First-principles data

Task: estimate the r2SCAN result for Mn₂Tb₃C₆ (space group P6₃/m).
Answer: stiffness matrix element C11 251 GPa, stiffness matrix element C12 125 GPa, stiffness matrix element C13 57.6 GPa, stiffness matrix element C33 295 GPa and stiffness matrix element C44 49.8 GPa

Q: What does HSE06 give for AlZnLa₃Se₇ (space group P6₃)?
A: The calculated smallest direct band-gap energy E_g,dir is 2.89 eV, the calculated electronic band gap E_g with SOC included is 2.54 eV and the calculated smallest same-k valence-to-conduction gap with SOC is 2.73 eV.